Calculated properties

formula & symmetry & system & functional & remark & result \\
\hline
triclinic ScVNbO$_{6}$ (scandium vanadium niobium oxide) & P-1, #2 & - & PBE+U & - & formation energy per atom -3.09 eV atom⁻¹ \\
hexagonal Ba$_{3}$Ru$_{2}$MnO$_{9}$ (barium ruthenium manganese oxide) & P6$_{3}$/mmc, #194 & - & r2SCAN & - & largest atomic spin magnetic moment 4.330 μ_B \\
orthorhombic Sr$_{4}$VNbO$_{8}$ (strontium vanadium niobium oxide) & Cmmm, #65 & - & PBE+U & - & formation energy per atom -3.15 eV atom⁻¹ \\
Ti2PbCN2 & P3m1 & - & MACE-MPA-0 (machine-learned potential) & - & second-order elastic constant C$_{44}$ 0.91 GPa \\
orthorhombic IrWO$_{5}$ (iridium tungsten oxide) & Amm2, #38 & - & PET-MAD-S 1.6 (machine-learned potential) & - & lowest optical-branch frequency at the BZ center (negative for an imaginary mode) 71.48 1/cm \\
FeSi-type ruthenium monosilicide & P2$_{1}$3, #198 & at 6 GPa & r2SCAN & without LO-TO splitting & highest Γ-point phonon frequency 460 1/cm \\
orthorhombic AlB$_{5}$P$_{6}$ & Amm2, #38 & at 2 GPa & GFN1-xTB (tight binding) & - & cell volume per atom 16.2 Å^3/atom \\
trigonal Cd$_{2}$MgF$_{6}$ (cadmium magnesium fluoride) & P-3m1, #164 & - & WC & - & computed electronic band gap 3.36 eV \\
HfWN2 & P-6m2 & - & LDA & - & density of electronic states g(E) within roughly 0.2 eV on either side of the Fermi level 0.312 states/eV per atom; ⟨v$_{F}$⟩ 2.842 10⁵ m/s \\
orthorhombic TaNbZr$_{2}$Si$_{4}$ (tantalum niobium zirconium silicide) & Pmmm, #47 & at 2.5 GPa & PBEsol & - & unit-cell edge length a 3.683 Å; lattice constant b 4.622 Å; lattice constant c 7.587 Å; ρ 7.312 g/cm^3; average distance from each atom to its closest neighbor 2.619 Å; average distance from the Zr site to its 12 nearest neighbors 2.894 Å \\
zinc thioaluminate (ZnAl$_{2}$S$_{4}$) & - & nanosheet & rev-vdW-DF2 & - & computed E$_{g}$^dir 1.750 eV \\
monoclinic Hf$_{2}$Nb$_{2}$Mo$_{2}$C$_{5}$ (hafnium niobium molybdenum carbide) & Cm, #8 & +0.8% biaxial strain in the (001) plane & PBEsol & - & density of electronic states g(E) within roughly 0.4 eV on either side of the Fermi level 0.353 states/eV per atom; elastic strain energy 2.230 meV per atom; mean in-plane stress σ$_{∥}$ (positive = tensile) 3.797 GPa \\